According to r²SCAN + SOC + Boltzmann transport, Nb5B6 in Cmmm (with the a axis shorter than b) (remark: the same calculation in r2SCAN missed its lab check) has a ρph along the a axis at 295 K of 11.1 micro-ohm cm, a phonon-limited electrical resistivity along b at 295 K of 12.3 micro-ohm cm, a ρc(295 K), phonon-limited of 14.1 micro-ohm cm and a direction-averaged phonon-limited resistivity at 295 K of 12.4 micro-ohm cm.